{"formula": "Ti3VN4", "sg": "P63/mmc", "xc": "r2SCAN", "volume [A^3/atom]": 9.3}
{"formula": "Pb2Fe2O5", "sg": "Pbcn", "xc": "r2SCAN", "volume [A^3/atom]": 18.9}
{"formula": "Ag5Sb", "sg": "P-62c", "case": "no spin", "xc": "r2SCAN+rVV10", "volume [A^3/atom]": 18.3}
{"formula": "FeRuP3", "sg": "C2/m", "xc": "r2SCAN+rVV10", "volume [A^3/atom]": 13.8}